VNbMo2O10 (space group P4mm, no. 99), neutral oxygen vacancy (next to 1 V), calculated in a cell of 28 atoms
functional: MS2
cell spin magnetic moment: 2.402 μB
maximum atom-resolved spin moment: 1.702 μB

YIn2AlO6 (space group R3, no. 146), cerium incorporated on the yttrium sublattice, with 25% cerium
functional: r²SCAN
cell spin magnetic moment: 0.926 μB
maximum atom-resolved spin moment: 0.833 μB

hexagonal GeSb4Te7 (space group P-3m1), Mn substituting for Sb (site 2 of 2), 1 in 12
functional: PBE
remark: doubtful: the moment doesn't fit the electron count, so bands are partly filled on this k-mesh
cell spin magnetic moment: 4.157 μB
maximum atom-resolved spin moment: 4.300 μB

Cs2Rb2Cl3Br (space group Pmm2), neutral Rb interstitial, under +0.8% of biaxial strain in the (100) plane ({110} on the underlying tetragonal axes), 32-atom cell
functional: PBEsol
remark: doubtful: the moment doesn't fit the electron count, so bands are partly filled on this k-mesh
cell spin magnetic moment: 0.750 μB
maximum atom-resolved spin moment: 0.031 μB

ordered Ga0.5Al0.5Sb (space group R3m, no. 160), neutral gallium-on-antimony antisite defect (next to 3 Al and 1 Ga), calculated in a cell of 28 atoms
functional: PBE
cell spin magnetic moment: 0.048 μB
maximum atom-resolved spin moment: 0.005 μB

PbFBr (space group P4/nmm), S substituting for Br, 1 in 8
functional: WC
cell spin magnetic moment: 1 μB
maximum atom-resolved spin moment: 0.614 μB

β-silicon nitride (space group P63/m, no. 176), carbon incorporated on the nitrogen sublattice (site 2 of 2), 1 out of 16
functional: LDA
cell spin magnetic moment: 1 μB
maximum atom-resolved spin moment: 0.704 μB

VS2O8 (space group R3, no. 146), neutral oxygen vacancy (site 3 of 8), calculated in a cell of 33 atoms
functional: r2SCAN+D3(BJ)
cell spin magnetic moment: 3 μB
maximum atom-resolved spin moment: 0.808 μB

ScAl3O6 (space group R3, no. 146), nitrogen incorporated on the oxygen sublattice (site 2 of 2), with 16.7% nitrogen
functional: PBEsol
cell spin magnetic moment: 1 μB
maximum atom-resolved spin moment: 0.498 μB

molybdenum ditelluride, arsenic incorporated on the tellurium sublattice in a sheet, with 7.14% arsenic
functional: HSE06
remark: doubtful
cell spin magnetic moment: 1 μB

InAlAsSb (space group R3m, no. 160), neutral antimony vacancy, biaxially strained by -1.2% in the (0001) plane (ordered-cell indices), supercell of 28 atoms
functional: PBE
remark: doubtful: the moment doesn't fit the electron count, so bands are partly filled on this k-mesh
cell spin magnetic moment: 0.554 μB
maximum atom-resolved spin moment: 0.054 μB

barium titanate (space group C2221, no. 20), neutral oxygen vacancy (site 4 of 5), calculated in a cell of 30 atoms
functional: PBEsol
remark: doubtful: the moment doesn't fit the electron count, so bands are partly filled on this k-mesh
cell spin magnetic moment: 0.877 μB
maximum atom-resolved spin moment: 0.123 μB

LiScS2 (space group P3m1), As substituting for S (site 6 of 6), 1 in 18
functional: PBE
cell spin magnetic moment: 1 μB
maximum atom-resolved spin moment: 0.294 μB

MgHgZn3S5 (space group Cm, no. 8), neutral zinc vacancy (site 3 of 3), calculated in a cell of 30 atoms
functional: PBE
remark: doubtful: the moment doesn't fit the electron count, so bands are partly filled on this k-mesh
cell spin magnetic moment: 0.989 μB
maximum atom-resolved spin moment: 0.175 μB

hafnium oxide (space group P42/nmc, no. 137), niobium incorporated on the hafnium sublattice, -2% (001) epitaxial strain, dopant fraction 1/8
functional: AM05
cell spin magnetic moment: 1 μB
maximum atom-resolved spin moment: 0.748 μB

Sc4InN5 (space group R-3m), neutral Sc vacancy (site 2 of 2), 30-atom cell
functional: optB88-vdW
remark: doubtful: the moment doesn't fit the electron count, so bands are partly filled on this k-mesh
cell spin magnetic moment: 1.297 μB
maximum atom-resolved spin moment: 0.141 μB

potassium iodide (space group Immm, no. 71), tellurium incorporated on the iodine sublattice, 6.25% Te doping, -2.25% biaxial strain in the (110) plane
functional: PBEsol
cell spin magnetic moment: 1 μB
maximum atom-resolved spin moment: 0.413 μB

CsCNS (space group Pnma, no. 62), boron incorporated on the carbon sublattice, 1 out of 8
functional: LDA
cell spin magnetic moment: 1 μB
maximum atom-resolved spin moment: 0.566 μB

CdZn5STe5 (space group P3m1, no. 156), aluminum incorporated on the cadmium sublattice, 1 out of 4
functional: PBEsol
remark: doubtful: the moment doesn't fit the electron count, so bands are partly filled on this k-mesh
cell spin magnetic moment: 0.554 μB
maximum atom-resolved spin moment: 0.026 μB

cobalt chloride, lithium incorporated on the cobalt sublattice in a sheet, with 14.3% lithium
functional: PBE+rVV10L+U
cell spin magnetic moment: 17 μB
maximum atom-resolved spin moment: 2.584 μB

rock-salt PbSe (space group Fm-3m), neutral Se vacancy, 32-atom cell
functional: PBE0
remark: doubtful
cell spin magnetic moment: 0.000 μB

carbon (space group C2/m, no. 12), neutral single vacancy (site 1 of 2), calculated in a cell of 36 atoms
functional: rev-vdW-DF2
remark: doubtful: the moment doesn't fit the electron count, so bands are partly filled on this k-mesh
cell spin magnetic moment: 0.937 μB
maximum atom-resolved spin moment: 0.143 μB

Zn3InGaO6 (space group R3m, no. 160), cadmium incorporated on the indium sublattice, 1 out of 4
functional: r²SCAN
remark: doubtful: the moment doesn't fit the electron count, so bands are partly filled on this k-mesh
cell spin magnetic moment: 0.888 μB
maximum atom-resolved spin moment: 0.115 μB

MnSb2F12, tin incorporated on the antimony sublattice in a sheet, with 25% tin
functional: r2SCAN+rVV10
cell spin magnetic moment: 9 μB
maximum atom-resolved spin moment: 4.062 μB

manganese selenate (space group Cmcm, no. 63), neutral manganese-on-selenium antisite defect, calculated in a cell of 36 atoms
functional: r2SCAN+rVV10
remark: not the ground state
cell spin magnetic moment: 31 μB
maximum atom-resolved spin moment: 3.953 μB

Pb2HfTiO6 (space group P4mm, no. 99), neutral titanium vacancy, calculated in a cell of 40 atoms
functional: PW91
cell spin magnetic moment: 2 μB
maximum atom-resolved spin moment: 0.868 μB

gamma-GaSe (space group R3m), neutral Ga-on-Se antisite (site 2 of 2), 28-atom cell
functional: PBE+D3(BJ)
cell spin magnetic moment: 0.995 μB
maximum atom-resolved spin moment: 0.111 μB

GeSi2N4 (space group P21/m), V substituting for Ge, 1 in 4
functional: PBEsol
remark: doubtful
cell spin magnetic moment: 0.999 μB
maximum atom-resolved spin moment: 0.912 μB

KCrAs2S7 (space group C2, no. 5), tellurium incorporated on the sulfur sublattice (site 1 of 4), 1 out of 21
functional: PBEsol
cell spin magnetic moment: 8.998 μB
maximum atom-resolved spin moment: 2.677 μB

ScAl5N6 (space group R3, no. 146), neutral aluminum vacancy (site 2 of 3), calculated in a cell of 24 atoms
functional: LDA
cell spin magnetic moment: 3 μB
maximum atom-resolved spin moment: 0.810 μB

ordered Ge1.5Si1.5N4 (space group R3, no. 146), neutral nitrogen vacancy (next to 2 Ge and 1 Si), calculated in a cell of 28 atoms
functional: LDA
remark: doubtful: the moment doesn't fit the electron count, so bands are partly filled on this k-mesh
cell spin magnetic moment: 0.629 μB
maximum atom-resolved spin moment: 0.149 μB

HfZr2TiO8 (space group Cmmm), P substituting for O (next to 1 Hf and 2 Zr), 1 in 16
functional: PBEsol
cell spin magnetic moment: 0.999 μB
maximum atom-resolved spin moment: 0.308 μB